Computed values

Crystal; Symmetry; System; Functional; Computed bandgap [eV]
ZrCuSi; Pnma; (001) surface, 10.8 Å film; HSE06; 0.00